Simulation summary

| Formula | Symmetry | System | measured | Method | Remark | Result |
|---|---|---|---|---|---|---|
| SrSc2O4 | Ama2 | +1% biaxial strain in the (010) plane | - | HISS | - | calculated lowest direct band-gap energy E_dir 5.819 eV |
| CaPtNiGa2 | I-4m2, #119 | - | - | SevenNet-l3i5 (machine-learned potential) | doubtful: it relaxed to a cell whose proportions differ from the given one's by over 8%; without LO-TO splitting | top zone-centre optical mode 218 cm⁻¹ |
| Cs2TiBr5I | I4mm, #107 | - | - | r2SCANh+SOC | - | calculated energy band gap 1.86 eV |
| TaNiCo4 | F-43m | - | - | r²SCAN | doubtful; without LO-TO splitting | top zone-centre optical mode 394 cm⁻¹ |
| Sc2CH2 | P-3m1, #164 | - | - | LDA | - | ΔE_f -0.79 eV atom⁻¹ |
| sulfurous anhydride (SO2) | Aea2, #41 | external pressure of 1 GPa | - | r2SCAN+D3(BJ) | - | minimum optical phonon frequency ω_min at the Γ point (imaginary modes negative) 76.90 cm⁻¹ |
| Cu4SnSb | R-3m, #166 | - | - | HSE | - | calculated energy band gap 0.00 eV |
| In5GaP5As | P3m1 | -1% biaxial strain in the (11-20) plane | - | r²SCAN | - | length of lattice vector a 4.124 angstrom; unit-cell edge length c 20.16 angstrom; density 4.846 g cm⁻³; mean NN distance 2.500 angstrom; shortest As–neighbor distance in the first coordination shell 2.575 angstrom; maximum distance from As to its first-shell neighbors 2.611 angstrom |
| CuAu5 | Cmmm, #65 | - | - | PET-OMat-S (machine-learned potential) | without LO-TO splitting | top zone-centre optical mode 143 cm⁻¹ |
| wurtzite magnesium selenide | - | ε_[11-20] = +1.5%, uniaxial | unstrained MgSe (halite type, Fm-3m): density = 4.27 g/cm³; unstrained MgSe (hexagonal, P63mc): a = 4.145, c = 6.723 Å | r²SCAN | - | length of lattice vector a 4.211 angstrom; unit-cell edge length c 6.778 angstrom; density 3.260 g cm⁻³; mean NN distance 2.571 angstrom; shortest Se–neighbor distance in the first coordination shell 2.571 angstrom; maximum distance from Se to its first-shell neighbors 2.578 angstrom |
| CdAl4As4S | R3m, #160 | ε_biax = +1.5% in the (0001) plane | - | r²SCAN | - | out-of-plane strain ε_⊥ for the (0001) orientation -0.788 % |
| Hg2Te2Se3S | Cm, #8 | - | - | PET-OMat-S+D3(BJ) (machine-learned potential) | - | minimum optical phonon frequency ω_min at the Γ point (imaginary modes negative) 35.15 cm⁻¹ |